Computed values

formula & space group & case & functional & remark & result \\
\hline
KAgRuCl$_{6}$ & #149 & substitutional selenium impurity at the chlorine site, 5.56% Se doping & PBEsol & - & computed largest energy gap near the Fermi level 1.144 eV; computed HOMO-LUMO gap 0.000 eV \\
TiCuSb(001) & #139 & t$_{film}$ = 6.7 Å & HSE06 & - & density of states within about 0.2 eV of the Fermi energy 0.600 states/eV per atom \\
MoRu$_{2}$Ni & #123 & substitutional aluminum impurity at the nickel site, 1/8 substitution & PBEsol & - & density of states within about 0.4 eV of the Fermi energy 0.874 states/eV per atom \\
CoTeBr & #8 & neutral vacancy on the tellurium sublattice, pure-element reservoirs, 36-atom supercell & r2SCAN+rVV10 & doubtful & ΔE$_{f}$ 1.82 eV \\